Calculated properties

transition-state theory on rev-vdW-DF2//r2SCAN+rVV10 run on clean (100) surface of TiN, tricarbonyl(trimethylenemethane)ruthenium adsorbed on a full inhibitor layer of ethanethiol (bound by EtSH → C2H5S* + ½ H2; 5.0 per nm²), less one molecule per cell,, 1.78 nm² cell (remark: not checked against measurements; with estimated vibrations) finished: Arrhenius Ea for molecular desorption at 250 °C = 0.86 eV, log10 of the molecular desorption rate constant in s⁻¹ at 150 °C = 9.1, log10 of the molecular desorption rate constant in s⁻¹ at 250 °C = 11.1, log10 of the molecular desorption rate constant in s⁻¹ at 350 °C = 12.4
transition-state theory on rev-vdW-DF2//r2SCAN+rVV10 run on amorphous SiO2 with 4.1 OH per nm², butyltrihydroxysilane adsorbed, 1.45 nm² cell (remark: not checked against measurements; one patch of a glass that a learned potential made; the slab has a lower form) finished: Arrhenius Ea for molecular desorption at 250 °C = 1.20 eV, log10 of the molecular desorption rate constant in s⁻¹ at 150 °C = 5.9, log10 of the molecular desorption rate constant in s⁻¹ at 250 °C = 8.6, log10 of the molecular desorption rate constant in s⁻¹ at 350 °C = 10.5, log10 of the molecular desorption rate constant in s⁻¹ at 450 °C = 11.8
transition-state theory on rev-vdW-DF2//r2SCAN+rVV10 run on a-Si3N4 with 4.3 NH2/nm² and 4.3 NH/nm², Hf(NO3)4 adsorbed on a full inhibitor layer of acetylacetone (enol) (bound by Hacac + NH2* → C5H7O2* + NH3; 3.4 per nm²), less one molecule per cell,, 1.16 nm² cell (remark: not checked against measurements; one patch of a glass that a learned potential made; the slab has a lower form; with estimated vibrations) finished: Arrhenius Ea for molecular desorption at 250 °C = 1.43 eV, log10 of the molecular desorption rate constant in s⁻¹ at 150 °C = 3.5, log10 of the molecular desorption rate constant in s⁻¹ at 250 °C = 6.8, log10 of the molecular desorption rate constant in s⁻¹ at 350 °C = 9.0
transition-state theory on rev-vdW-DF2//r2SCAN+rVV10 run on bare Cu(111) surface, 1,3-dimethylimidazol-2-ylidene adsorbed, 0.88 nm² cell (remark: this method missed its lab check on desorption) finished: Arrhenius Ea for molecular desorption at 250 °C = 1.38 eV, log10 of the molecular desorption rate constant in s⁻¹ at 150 °C = 0.8, log10 of the molecular desorption rate constant in s⁻¹ at 250 °C = 3.9, log10 of the molecular desorption rate constant in s⁻¹ at 350 °C = 6.1, log10 of the molecular desorption rate constant in s⁻¹ at 450 °C = 7.6
transition-state theory on r2SCAN+rVV10 run on amorphous Al2O3 with 7.2 OH per nm², MoOCl4 adsorbed on a full inhibitor layer of butylphosphonic acid (bound by BuPO3H2 + OH* → PC4H10O3* + H2O; 5.4 per nm²), less one molecule per cell,, 1.11 nm² cell (remark: not checked against measurements; one patch of a glass that a learned potential made; the reference layer relaxed to a lower form; the slab has a lower form; with estimated vibrations) finished: Arrhenius Ea for molecular desorption at 400 °C = 0.85 eV, log10 of the prefactor of molecular desorption in s⁻¹ at 400 °C = 16.6, log10 of the molecular desorption rate constant in s⁻¹ at 250 °C = 8.3, log10 of the molecular desorption rate constant in s⁻¹ at 400 °C = 10.2, log10 of the molecular desorption rate constant in s⁻¹ at 550 °C = 11.4
transition-state theory on optB88-vdW//r2SCAN+rVV10 run on bare W(110) surface, bis(tert-butylimido)bis(dimethylamido)molybdenum adsorbed on a full inhibitor layer of butanethiol (bound by BuSH → C4H9* + S* + ½ H2; 2.7 per nm²), 1.48 nm² cell (remark: not checked against measurements; the inhibitors move aside, over an unknown barrier; with estimated vibrations) finished: Arrhenius Ea for molecular desorption at 250 °C = 1.01 eV, log10 of the molecular desorption rate constant in s⁻¹ at 150 °C = 7.6, log10 of the molecular desorption rate constant in s⁻¹ at 250 °C = 9.9, log10 of the molecular desorption rate constant in s⁻¹ at 350 °C = 11.5
transition-state theory on r2SCAN+rVV10 run on amorphous HfO2 with 6.7 OH per nm², tetrakis(tert-butoxo)hafnium adsorbed on a full inhibitor layer of aniline (bound by aniline + OH* → C6H6N* + H2O; 4.2 per nm²), 1.19 nm² cell (remark: not checked against measurements; crowded by its periodic images; one patch of a glass that a learned potential made; with estimated vibrations) finished: Arrhenius Ea for molecular desorption at 250 °C = 0.91 eV, log10 of the prefactor of molecular desorption in s⁻¹ at 250 °C = 20.8, log10 of the molecular desorption rate constant in s⁻¹ at 150 °C = 9.9, log10 of the molecular desorption rate constant in s⁻¹ at 250 °C = 12.0
transition-state theory on optB88-vdW//r2SCAN+rVV10 run on bare Ru(0001) surface, bis(ethylcyclopentadienyl)ruthenium adsorbed on a full inhibitor layer of pyridine (bound by pyridine → pyridine*; 2.5 per nm²), less one molecule per cell,, 1.57 nm² cell (remark: not checked against measurements; with estimated vibrations) finished: Arrhenius Ea for molecular desorption at 250 °C = 1.24 eV, log10 of the molecular desorption rate constant in s⁻¹ at 150 °C = 3.5, log10 of the molecular desorption rate constant in s⁻¹ at 250 °C = 6.3, log10 of the molecular desorption rate constant in s⁻¹ at 350 °C = 8.2